When substitutional O (O_Al) in the off-centre configuration in Al3Ru2 (space group I4/mmm) (4e sublattice of Al) is calculated with RPBE + defect scattering theory (remark: not checked against measurements), the isotropic average of the dilute-limit defect resistivity per at.% is 53.2 μΩ cm per at.%.
We ran RPBE + defect scattering theory on Nb on a lattice site (NbCu) in Cu (space group Fm-3m) and found that its dρ_0/dc (c → 0) is 16.8 μΩ cm per at.%.
We ran LAK + defect scattering theory on substitutional C (C_Ta) in the off-centre configuration in TaAl3 (space group I4/mmm) (Al3Ti-type structure) (remark: not checked against measurements; only the initial slope, as a whole at.% may add far less; a host atom left its site as it relaxed; spin-orbit coupling would change it; another form has nearly the same energy) and found that its isotropic average of the dilute-limit defect resistivity per at.% is 174 μΩ cm per at.%.
When interstitial C in Nb3Al (space group Pm-3n) is calculated with LAK + defect scattering theory (remark: not checked against measurements; the lattice has imaginary phonons in one or more functionals; may not be converged with the cell's size; may depend on the cell's size), the dρ_0/dc (c → 0) is 56.6 μΩ cm per at.%.
When off-center N on Si's site in NiSi (space group Pnma) is calculated with r2SCAN + defect scattering theory (remark: not checked against measurements), the isotropic average of the dilute-limit defect resistivity per at.% is 32.5 μΩ cm per at.%, the a-axis residual resistivity per atomic percent in the dilute limit is 26.1 μΩ cm per at.%, the dρ_0,b/dc (c → 0) is 29.5 μΩ cm per at.% and the c-axis residual resistivity per atomic percent in the dilute limit is 41.9 μΩ cm per at.%.
We ran PBEsol + defect scattering theory on Al vacancy in Re2Al (space group I4/mmm) (remark: not checked against measurements; may not be converged with the cell's size) and found that its isotropic average of the dilute-limit defect resistivity per at.% is 13.3 μΩ cm per at.%.
We ran RPBE + defect scattering theory on W vacancy in Al5W (space group P6322) (remark: not checked against measurements; only the initial slope, as a whole at.% may add far less) and found that its isotropic average of the dilute-limit defect resistivity per at.% is 110 μΩ cm per at.%.
When substitutional N (N_Al) in the off-centre configuration in Al3Ni2 (space group P-3m1) (Al site with multiplicity 1 and Wyckoff letter a) is calculated with RPBE + defect scattering theory (remark: not checked against measurements), the isotropic average of the dilute-limit defect resistivity per at.% is 36.0 μΩ cm per at.%.